Calculations on WMn2Pt in P4/mmm (-0.8% uniaxial strain along [110]) with DFT-PBEsol yield a lowest zone-centre optic mode frequency (negative when imaginary) of 110.9 cm⁻¹.
With MACE-MPA-0 (machine-learned potential), we obtain for LaYMn₂Co₂As₄ in C222, no. 21 (in the LaYMn₂Co₂P₄ lattice) a lowest zone-centre optic mode frequency (negative when imaginary) of 88.85 cm⁻¹.
With PET-OMat-S (machine-learned potential), we obtain for Ba₄Mg₂AgAuSn₄ in Imm2, no. 44 a lowest zone-centre optic mode frequency (negative when imaginary) of 37.25 cm⁻¹.
With DFT (r2SCAN), we obtain for Hf3Au in Pm-3n a lowest zone-centre optic mode frequency (negative when imaginary) of 78.52 cm⁻¹.
Calculations on NaScCdCl₆ in P3, no. 143 with BLYP yield a lowest zone-centre optic mode frequency (negative when imaginary) of -41.98 cm⁻¹.
With r2SCAN+D3(BJ), we obtain for Sn₂PtS₃Se₃ in P3m1, no. 156 a lowest zone-centre optic mode frequency (negative when imaginary) of 20.46 cm⁻¹.
Calculations on In₅AlSb₃As₃ in P3m1, no. 156 with DFT (r2SCAN) yield a lowest zone-centre optic mode frequency (negative when imaginary) of 25.32 cm⁻¹, an average κL at 300 K of 8.955 W/(m·K), an in-plane (⊥ c) lattice thermal conductivity at 300 K of 10.19 W/(m·K) and an orientation-averaged phonon thermal conductivity at 300 K for isotopically pure material of 8.979 W/(m·K).
With SevenNet-l3i5 (machine-learned potential), we obtain for Nb₂SiSb₃ in P4̄m2, no. 115 a lowest zone-centre optic mode frequency (negative when imaginary) of 70.52 cm⁻¹.
With DFT (r2SCAN), we obtain for Si₅C in P3m1, no. 156 (ε_biax = +1.6% in the (0001) plane, all other strains zero) a lowest zone-centre optic mode frequency (negative when imaginary) of 111.6 cm⁻¹.
With vdW-DF-cx, we obtain for MoOBr₂I₂ in C2/m, no. 12 a lowest zone-centre optic mode frequency (negative when imaginary) of 52.22 cm⁻¹.
Calculations on HfNbC in R3m with hybrid DFT (HSE06) yield a lowest zone-centre optic mode frequency (negative when imaginary) of 160.1 cm⁻¹.
Calculations on ZnRh₂Pt in I4/mmm, no. 139 with DFT-PBEsol yield a lowest zone-centre optic mode frequency (negative when imaginary) of 145.1 cm⁻¹, a phonon-limited basal-plane resistivity at 300 K of 44.42 uOhm cm, a c-axis resistivity due to electron-phonon scattering at 300 K of 55.00 uOhm cm, an electron-phonon interaction constant lambda of 0.430 and an electronic mean free path at T = 300 K of 4.450 nm.
Calculations on SrGeN₂O₈ in C2/m, no. 12 with hybrid DFT (HSE06) yield a lowest zone-centre optic mode frequency (negative when imaginary) of -29.55 cm⁻¹.
Calculations on AlB2-type TiB₂ in P6/mmm, no. 191 with HSEsol yield a lowest zone-centre optic mode frequency (negative when imaginary) of 548.0 cm⁻¹.
With DFT-PBEsol, we obtain for In₄GaAlP₆ in P3m1, no. 156 a lowest zone-centre optic mode frequency (negative when imaginary) of 36.09 cm⁻¹.
Calculations on BaCdOS in P6₃mc, no. 186 with PBEsol+U yield a lowest zone-centre optic mode frequency (negative when imaginary) of 46.69 cm⁻¹, an average high-frequency dielectric constant of 5.169, a long-wavelength refractive index n∞ averaged over polarisation directions of 2.273 and an optical anisotropy Δn (ne − no) of -0.216.